First-principles data

Calculations on a neutral Hf vacancy (site 1 of 2) in Hf2TiVO8 in P1 (36-atom cell) with r²SCAN yield a mean radial shift ⟨Δr⟩ of the defect's first neighbours (negative if inward) of 0.160 Å and a maximum atomic displacement in the host lattice of 0.365 Å.